DFT results

SnCsI<sub>2</sub>Br in P4/mmm by MACE-MPA-0+D3(BJ) (machine-learned potential) -> volume 45 Å³ per atom